Q: What does DFT (r2SCAN) give for La2NiPt3In2 [P3m1]?
A: The B0 is 80 GPa.

Q: What does r2SCAN+rVV10 give for Bi2Fr2Pt [Cmcm, No. 63]?
A: The NN Pt–Bi separation is 2.75 Å, the NN Fr–Pt separation is 3.44 Å and the NN Fr–Bi separation is 3.93 Å.

Q: What does r2SCAN+rVV10 shifted to the HSE06 gap give for C4H10Cl2N10Zn [C2/c]?
A: The refractive index in the long-wavelength limit is 1.69, the ion-clamped dielectric constant is 2.85, the n at 589 nm is 1.71, the long-wavelength refractive-index anisotropy is 0.162, the 589 nm birefringence is 0.173 and the Abbe no. is 42.

Task: estimate the r2SCAN+rVV10 result for Bi4GeSe7 [P-3m1, No. 164].
Answer: energy above the hull (EAH) 16 meV/atom, cohesive energy of the solid 3.15 eV atom⁻¹, volumetric mass density 7.25 g/cc and formation energy with SOC -0.305 eV atom⁻¹